Calculated properties

## SrZnPF (P4/nmm)
r2SCAN+rVV10 results
net magnetic moment μ: 0.00 Bohr magnetons per atom

## orthorhombic Bi$_{3}$Rh (Pnma, No. 62)
GGA-PBE results
net magnetic moment μ: 0.00 Bohr magnetons per atom